Simulation summary

According to ωB97M-V//r2SCAN+rVV10, tetrakis(dimethylamido)hafnium adsorbed on a full inhibitor layer of CF3COOH (bound by CF3COOH + OH* → C2O2F3* + H2O; 3.4 per nm²) on amorphous SiO₂ with 4.1 OH/nm² (1.45 nm² surface unit cell) (remark: not checked against measurements; one patch of a glass that a learned potential made; the slab has a lower form) has a molecular adsorption energy (negative if bound) of -0.68 eV.
At the r2SCAN+rVV10 level, cluster of 5 Mo atoms on Pt(111) (putative global minimum, unreacted with the surface) (remark: this method missed its lab check; rests on an intact structure that is metastable against reacting with the surface; the program warned about an electronic state) shows a binding energy per atom against isolated adatoms (positive if bound) of 0.47 eV, an energy to detach one atom as an isolated adatom of 0.35 eV, an energy per atom relative to the bulk metal of 1.02 eV, a binding energy per atom against free atoms (positive if bound) of 4.97 eV and an energy to split into adsorbed clusters of 3 and 2 atoms of 0.71 eV.
According to optB88-vdW//rev-vdW-DF2, the splitting of surface-bound SiCl₃N(C(CH₃)(NCH(CH₃)₂))(CH(CH₃)₂) into surface-bound SiCl₃ and N,N'-diisopropylacetamidinate fragments on the Si-terminated (111) face of CoSi₂ (iPr-amd: N,N'-diisopropylacetamidinate) (remark: not checked against measurements; a lower, chelated state may have been missed) has a reaction energy (each species adsorbed separately) of -1.34 eV.
According to r2SCAN+rVV10, the band of the Ru-Mo stretch of Mo bonded to five F and three Ru (mixed with the skeletal bend at Mo bonded to five F and three Ru; motion of the slab's own bonds; one mode per cell) at the reacting site after the step MoF6 → MoF5* + F* on pristine Ru(0001) (1.0 nm² supercell) (remark: not checked against measurements; the product may have lower forms) has an infrared intensity (per cell, field normal to the surface) of 6.7 km/mol.
At the HISS level, Pt on Si's site in 4H-SiC [P63mc] (on the hexagonal site of Si, net spin 0 μB at charge +2 and 1 μB at charge +1) (remark: such values missed their lab check) shows a vertical emission energy if radiative (electron capture at charge +2) of 2.62 eV, a vertical photoionization energy (electron release from charge +1) of 3.27 eV, a vertical emission energy if radiative (hole capture at charge +1) of 0.41 eV and a vertical photoionization energy (hole release from charge +2) of 1.06 eV.
At the LDA on r2SCAN+rVV10 geometries level, a slab model of the orthorhombic Pca21 HfO₂ (101) surface (free-standing, 8 cation layers) (top and bottom surfaces each with 4 adsorbed H₂O per 36 Å² cell, polar direction c) (remark: not checked against measurements) shows an energy of the crystal that it was cut from relative to the bulk monoclinic (P21/c) phase of 48.6 meV per cation.
According to rev-vdW-DF2//r2SCAN+rVV10, the reaction InCl3(THF)* + 3 H* (on O) → In vacancy holding 3 H + InCl3(THF)(g) at a top In atom (originally bonded to 5 O) on clean In₂O₃(111) surface of the bixbyite phase (surface unit cell of 1.78 nm²) (remark: not checked against measurements; a state may be metastable; the last uptake includes an O atom's return to its site) has a desorption energy of the etch product of 2.35 eV.
According to rev-vdW-DF2//r2SCAN+rVV10, the reaction SiH2(g) → SiH2* (addition to dangling bonds; the Si atom bridges the two sites) at neighbouring atoms of two dimers in one row (bare Si and bare Si) on adsorbate-free Si(001)-(2×1) (surface cell area 2.36 nm²) (remark: r2SCAN+rVV10 missed its lab check on barriers; a lower path may exist; a state with two lone dangling bonds may have a lower, spin-polarized form; a structure isn't fully relaxed) has a transition-state energy (relative to the separated reactants) of -2.29 eV.
At the r²SCAN level, a Ga atom (bonded to 4 O; 2.68 Å from the defect) at interstitial H (charge -1; as H on metal; nearest metals Ga at 1.5 Å, Ga at 2.7 Å, Ga at 2.9 Å, Ga at 3.1 Å and Ga at 3.4 Å) in Ga₂O₃ in the amorphous phase (remark: not checked against measurements; a learned potential made the glass; usually not the lowest form at this charge; without the cell's charged background, about 0.2 eV higher per unit of positive charge; with the core hole its sign may differ) shows an initial-state Ga 1s binding-energy shift (relative to its element's mean in the defect-free film) of 0.17 eV and an initial-state Ga 1s binding-energy shift (relative to the same atom without the defect) of -0.04 eV.
According to PBE0-D3(BJ)//ωB97X-D3(BJ), the loss of O⁻ from PtO₂ on gas-phase electron attachment to leave neutral PtO (remark: not checked against measurements) has a thermochemical threshold energy at 0 K of 3.10 eV.
According to r2SCAN+rVV10, the Ru adatom defect in free-standing monolayer WS₂ (2H phase) (remark: such values missed their lab check) has a transition level above valence band (+1/0) of 0.52 eV, a transition level below conduction band (+1/0) of 1.46 eV, a transition level relative to the vacuum level (+1/0) of -5.43 eV, a transition level above valence band (0/-1) of 1.77 eV, a transition level below conduction band (0/-1) of 0.20 eV and a transition level relative to the vacuum level (0/-1) of -4.18 eV.
At the ωB97M-V/SMD//B3LYP-D4 with no outer waters level, the [Mo(NO₃)(H₂O)₅]2+ cation in aqueous media (octahedral, quartet, ligand bound by 1 O; ligand, in any protonation state: nitrate) shows an intrinsic atomic orbital charge on Mo of 1.58 e, an intrinsic atomic orbital charge on the NO3 ligand of -0.67 e, a mean intrinsic atomic orbital charge per water ligand of 0.22 e, an intrinsic atomic orbital charge on the most positive H of 0.453 e and a spin population on Mo of 2.87.
At the PBEsol ΔSCF on HSE06 geometries level, a Si atom (bonded to 4 O at 1.58 to 1.80 Å; 5.6 Å from the defect's centre; 4.5 Å into the amorphous SiO2 from the interface) at an O vacancy with added H (charge +3; 0.4 Å into the amorphous InGaZnO4 from the interface) in a stack of bilayer model 2 of a-SiO₂ on top of a-InGaZnO₄ (remark: atoms' shifts narrowly missed their lab check; one small model of the interface; includes a wider rearrangement of the stack; atoms move off their sites; the passivant doesn't stay bonded at the defect; the frozen core made Si's shifts 12% too large in test molecules) shows a core-level Si 2p binding-energy shift (relative to the same atom without the defect) of 2.99 eV, an initial-state part of the Si 2p shift (relative to the same atom without the defect) of 3.02 eV and a final-state (screening) part of the Si 2p shift (relative to the same atom without the defect) of -0.03 eV.
At the RPBE//rev-vdW-DF2 level, dissociation of adsorbed CH₃C(CH₃)C(CH₃)CH₃ into CH₃C(CH₂)C(CH₃)CH₃* and H* on Al-terminated RuAl(100) shows an energy of the transition state relative to the gas-phase reactant of 1.55 eV.
According to TASK, an O vacancy near the interface of amorphous Al2O3 on amorphous InGa3Zn2O8 (4.9 Å into the amorphous InGa3Zn2O8 from interface 1) (remark: one site in one model; shallow levels aren't counted; a lower structure may be missing) has a stable charge with the Fermi level at the VBM of amorphous InGa3Zn2O8 of 2 e and a stable charge with the Fermi level at the CBM of amorphous InGa3Zn2O8 of 0.00 e.
At the scalar-relativistic LDA level, a pair of neutral Se and Ir atoms in vacuum (lowest unrestricted SCF solution located) (remark: unlike r2SCAN's) shows a net number of unpaired spins (1.1 Å apart) of 1 and a net number of unpaired spins (2 Å apart) of 1.
According to PBE0-D3(BJ)/SMD//B3LYP-D4 with no outer waters, the aqueous conversion of [Cu(C5H8NO2)(H2O)] (distorted T-shaped, singlet, ligand bound by 1 amine N and 1 carboxyl O) to [Cu(C5H8NO2)(H2O)2] (seesaw, singlet, ligand bound by 1 amine N and 1 carboxyl O) (balanced by liquid water; ligand, in any protonation state: L-prolinate) (remark: not checked against measurements) has a standard Gibbs energy change at 25 °C of 16.3 kJ/mol.
According to r²SCAN, a F_O-Va_O pair in alpha-Al₂O₃ (lowest-energy configuration for each charge state) (remark: not checked against measurements) has a lowest principal value of the elastic dipole (positive if it expands the crystal) (charge -1, Fermi level at the valence band top) of 5.3 eV, a middle principal value of the elastic dipole (positive if it expands the crystal) (charge -1, Fermi level at the valence band top) of 10.4 eV and a highest principal value of the elastic dipole (positive if it expands the crystal) (charge -1, Fermi level at the valence band top) of 25.0 eV.
According to r2SCAN ΔSCF on r2SCAN+rVV10 geometries, a surface Mo atom (bonded to 2 O and 10 Mo, and to N of the adsorbate; 1.1 Å below the adsorbate-free surface's top heavy atom) beside reacted imidazole (split into C3H3N2 (on Mo) and H (on Mo)) on O(2×1)/Mo(110) with threefold-hollow adsorption at θ_O = 0.5 (adsorbed at an areal density of 0.89/nm²) (remark: its lab check passed, but had no case like this; other products may be lower) has a core-level Mo 3d5/2 binding energy (from the Fermi level, calibrated to one measured line) of 228.38 eV, a core-level Mo 3d5/2 binding-energy shift (relative to the substrate's own line) of 0.49 eV, an initial-state part of the Mo 3d5/2 shift (relative to the substrate's own line) of 0.56 eV and a final-state (screening) part of the Mo 3d5/2 shift (relative to the substrate's own line) of -0.07 eV.
According to ωB97M-V//PBE0-D3(BJ), the gas-phase reaction Nb(CF3)Cl4 → NbCl4 + CF3 (remark: not checked against measurements) has a bond dissociation enthalpy at 298 K of 135.6 kJ/mol, a Gibbs energy of reaction at 298 K and 1 bar of 81 kJ/mol, a Gibbs energy of reaction at 500 K and 1 bar of 44 kJ/mol and a Gibbs energy of reaction at 700 K and 1 bar of 9 kJ/mol.
At the scalar-relativistic Hartree-Fock level, an isolated pair of neutral He and Mo atoms (lowest electronic state found, relative to the separate atoms) (remark: not checked against measurements) shows an interaction energy (2.2 Å apart) of 0.493 eV, an interaction energy (2.4 Å apart) of 0.329 eV, an interaction energy (2.6 Å apart) of 0.221 eV, an interaction energy (2.8 Å apart) of 0.148 eV and an interaction energy (3 Å apart) of 0.098 eV.
At the ωB97M-V/SMD//B3LYP-D4 with no outer waters level, the aqueous conversion of [CrF(OH)3(H2O)2]⁻ (octahedral, quartet) to [CrF(OH)3(H2O)]⁻ (square pyramidal, quartet) (any H2O consumed or released counted as liquid water) (remark: not checked against measurements) shows a standard Gibbs energy change at 25 °C of 18.6 kJ/mol.
At the HSE06 on r2SCAN geometries level, an O atom (bonded to 3 In; to 3 In and 1 Zn without the defect; 2.79 Å from the defect) at interstitial H (charge -1; as H on metal; nearest metals Zn at 1.6 Å, In at 1.8 Å, In at 3.0 Å, Ga at 3.2 Å and In at 3.2 Å) in amorphous indium gallium zinc oxide with an atomic ratio of In:Ga:Zn = 4:1:1 (remark: such values missed their lab check; a learned potential made the glass; usually not the lowest form at this charge) shows a quadrupole coupling C_Q of ¹⁷O of 4.75 MHz.
According to a collision-limit estimate on PBE0-D3(BJ) with Lindemann falloff, the gas-phase reaction Al(N(CH3)2)Cl2 → Al(N(CH3)2)Cl + Cl (remark: not checked against measurements) has a log10 of an upper bound on the rate constant in s⁻¹ (300 °C, in 100 Pa of N2) of -26.7.